First-principles data

RPBE gives asymmetric coincidence-site-lattice GB in bcc Mo, Σ = 75, 52.2°, (3 -4 0)/(2 -11 10), with C interstitial (stability rank 72 (of 140 sites, from the most stable down) by ML interatomic potential, 0.67 solute atoms per nm² of area) (remark: not checked against measurements) a segregation energy, E_seg = E(segregated) − E(most stable site in bulk Mo) of -0.84 eV.